Simulation summary

(110) half-Heusler RhScTe surface, atoms: as cut
functional: r2SCAN+rVV10
IE (semilocal DFT): 3.74 eV
semilocal EA: 2.88 eV